Crystal & Symmetry & Functional & Result \\
\hline
YVO4 & I41/amd & r2SCAN & frequency of the most intense IR-active phonon 793 cm^-1; integrated intensity of the strongest infrared absorption band 2795 km/mol; sum of IR intensities 5826 km/mol; max. polar LO freq. 968 cm^-1 \\
orthorhombic Fe3Al2Si4 & Cmcm, #63 & r2SCAN & unscreened plasma frequency 3.2 eV; root-mean-square Fermi velocity 0.54 ×10⁶ m/s; ω_log 29 meV; Allen–Dynes root-mean-square phonon frequency ω2 33 meV; electron-phonon coupling constant λ times mean square phonon energy 200 meV²; phonon energy ħω where cumulative λ(ω) reaches λ/2 27 meV \\